{"formula": "FeIr5", "sg": "P-62m", "case": "193Ir Mössbauer spectrum", "xc": "DFT (r2SCAN)", "average isomer shift relative to Ir metal [mm/s]": 0.17}
{"formula": "Ir7Zn", "sg": "Fm-3m", "case": "193Ir Mössbauer spectrum", "xc": "DFT (r2SCAN)", "average isomer shift relative to Ir metal [mm/s]": 0.06}
{"formula": "orthorhombic Lu₃Ir₃Ga₈", "sg": "Immm", "case": "193Ir Mössbauer spectrum", "xc": "DFT (r2SCAN)", "average isomer shift relative to Ir metal [mm/s]": -0.26}
{"formula": "rhombohedral MgIr₅", "sg": "R32", "case": "193Ir Mössbauer spectrum", "xc": "DFT (r2SCAN)", "average isomer shift relative to Ir metal [mm/s]": 0.17}
{"formula": "tetragonal W₅RhIr₄", "sg": "P4/mmm", "case": "193Ir Mössbauer spectrum", "xc": "DFT (r2SCAN)", "average isomer shift relative to Ir metal [mm/s]": 0.78}
{"formula": "CaIr3P2", "sg": "C2/m", "case": "193Ir Mössbauer spectrum", "xc": "DFT (r2SCAN)", "average isomer shift relative to Ir metal [mm/s]": -0.59}
{"formula": "orthorhombic Ir₃Au₂In₈", "sg": "Cmmm", "case": "193Ir Mössbauer spectrum", "xc": "DFT (r2SCAN)", "average isomer shift relative to Ir metal [mm/s]": -1.08}
{"formula": "Hf6CoIr5", "sg": "P2/m", "case": "193Ir Mössbauer spectrum", "xc": "DFT (r2SCAN)", "average isomer shift relative to Ir metal [mm/s]": 1.36}
{"formula": "Mg4Ir7P6", "sg": "Im-3m", "case": "193Ir Mössbauer spectrum", "xc": "DFT (r2SCAN)", "average isomer shift relative to Ir metal [mm/s]": -0.66}
{"formula": "monoclinic CaLa₈Ir₄", "sg": "C2/m", "case": "193Ir Mössbauer spectrum", "xc": "DFT (r2SCAN)", "average isomer shift relative to Ir metal [mm/s]": 3.73}
{"formula": "tetragonal MgTi₂FeIr₂Ga₂", "sg": "P4̄m2", "case": "193Ir Mössbauer spectrum", "xc": "DFT (r2SCAN)", "average isomer shift relative to Ir metal [mm/s]": 0.73}
{"formula": "monoclinic Ca₁₅NiIr₄O₂₄", "sg": "C2", "case": "193Ir Mössbauer spectrum", "xc": "DFT (r2SCAN)", "average isomer shift relative to Ir metal [mm/s]": -0.74}
{"formula": "monoclinic Ba₄BiIr₃O₁₂", "sg": "C2/m", "case": "193Ir Mössbauer spectrum", "xc": "DFT (r2SCAN)", "average isomer shift relative to Ir metal [mm/s]": -0.64}
{"formula": "monoclinic TaVIr₂Si₂", "sg": "Pm", "case": "193Ir Mössbauer spectrum", "xc": "DFT (r2SCAN)", "average isomer shift relative to Ir metal [mm/s]": 1.70}
{"formula": "monoclinic IrSn₃S", "sg": "C2/c", "case": "193Ir Mössbauer spectrum", "xc": "DFT (r2SCAN)", "average isomer shift relative to Ir metal [mm/s]": -0.13}
{"formula": "tetragonal FeIr₄Al₅", "sg": "P4/mmm", "case": "193Ir Mössbauer spectrum", "xc": "DFT (r2SCAN)", "average isomer shift relative to Ir metal [mm/s]": -0.38}
{"formula": "orthorhombic W₂Ir₅Pt", "sg": "Amm2", "case": "193Ir Mössbauer spectrum", "xc": "DFT (r2SCAN)", "average isomer shift relative to Ir metal [mm/s]": 0.30}
{"formula": "monoclinic CoRh₃Ir₄", "sg": "C2/m", "case": "193Ir Mössbauer spectrum", "xc": "DFT (r2SCAN)", "average isomer shift relative to Ir metal [mm/s]": 0.51}
{"formula": "orthorhombic Sc₂Ir₃Al", "sg": "Cmmm", "case": "193Ir Mössbauer spectrum", "xc": "DFT (r2SCAN)", "average isomer shift relative to Ir metal [mm/s]": 0.40}
{"formula": "tetragonal Sc₂Ir₅B₂P", "sg": "P4/mbm", "case": "193Ir Mössbauer spectrum", "xc": "DFT (r2SCAN)", "average isomer shift relative to Ir metal [mm/s]": -0.16}
{"formula": "tetragonal MgV₄Ir₅", "sg": "P4/mmm", "case": "193Ir Mössbauer spectrum", "xc": "DFT (r2SCAN)", "average isomer shift relative to Ir metal [mm/s]": 1.18}
{"formula": "tetragonal Mn₃RuIr₁₂", "sg": "P4/mmm", "case": "193Ir Mössbauer spectrum", "xc": "DFT (r2SCAN)", "average isomer shift relative to Ir metal [mm/s]": 0.43}
{"formula": "tetragonal V₄Ir₅Ga", "sg": "P4/mmm", "case": "193Ir Mössbauer spectrum", "xc": "DFT (r2SCAN)", "average isomer shift relative to Ir metal [mm/s]": 0.96}
{"formula": "orthorhombic Ta₃Ir₅", "sg": "Cmmm", "case": "193Ir Mössbauer spectrum", "xc": "DFT (r2SCAN)", "average isomer shift relative to Ir metal [mm/s]": 0.59}
{"formula": "tetragonal FeCoIr₆", "sg": "P4/mmm", "case": "193Ir Mössbauer spectrum", "xc": "DFT (r2SCAN)", "average isomer shift relative to Ir metal [mm/s]": 0.40}
{"formula": "Y2Ir4AlGe3", "sg": "P-4m2", "case": "193Ir Mössbauer spectrum", "xc": "DFT (r2SCAN)", "average isomer shift relative to Ir metal [mm/s]": 0.31}
{"formula": "rhombohedral Sc₃IrO₆", "sg": "R3̄", "case": "193Ir Mössbauer spectrum", "xc": "DFT (r2SCAN)", "average isomer shift relative to Ir metal [mm/s]": -2.06}
{"formula": "monoclinic La₃Sc₇Ir₄", "sg": "C2/m", "case": "193Ir Mössbauer spectrum", "xc": "DFT (r2SCAN)", "average isomer shift relative to Ir metal [mm/s]": 2.43}
{"formula": "monoclinic Ba₂Ir₂ZnSn₃", "sg": "Cm", "case": "193Ir Mössbauer spectrum", "xc": "DFT (r2SCAN)", "average isomer shift relative to Ir metal [mm/s]": 0.06}
{"formula": "ScIr2Si2", "sg": "P4/nmm", "case": "193Ir Mössbauer spectrum", "xc": "DFT (r2SCAN)", "average isomer shift relative to Ir metal [mm/s]": 0.82}
{"formula": "tetragonal La₂Ir₄Ga₃Al", "sg": "P4̄m2", "case": "193Ir Mössbauer spectrum", "xc": "DFT (r2SCAN)", "average isomer shift relative to Ir metal [mm/s]": 0.63}
{"formula": "Y4Ir13Si9", "sg": "Pmmn", "case": "193Ir Mössbauer spectrum", "xc": "DFT (r2SCAN)", "average isomer shift relative to Ir metal [mm/s]": -0.13}